With r²SCAN+rVV10, we obtain for the ligand transfer O* + Htfac → O-H* + tfac* (tfac = trifluoroacetylacetonate), which hands tfac to a top Si atom (originally bonded to 4 O) on amorphous SiO2 at a free-OH density of 1.4 nm⁻² (1.45 nm² cell) (remark: not checked against measurements; one patch of a glass that a learned potential made; the site is in a strained three-membered ring; the surface is metastable, as it has a lower form) an intrinsic barrier from the adsorbed state of 0.71 eV, an apparent activation barrier relative to the separated reactants of 0.08 eV and an overall energy barrier (largest energy rise from any state to any later state) of 0.71 eV.